Task: estimate the PBEsol ΔSCF on r2SCAN+rVV10 geometries result for a surface Cu atom (bonded to 9 Cu, and to Cl of the adsorbate; level with the adsorbate-free surface's top heavy atom; one of 3 alike) beside reacted SiMe2Cl2 (split into C2H6ClSi (on Cu) and Cl (on Cu)) on pristine copper (111) substrate (adsorbed at a surface density of 1.14 × 10¹⁴ per cm²) (remark: its lab check passed, but had no case like this; other products may be lower).
Answer: core-level Cu 2p3/2 binding energy (from the Fermi level, calibrated to one measured line) 932.60 eV and core-level Cu 2p3/2 binding-energy shift (relative to the substrate's own line) -0.21 eV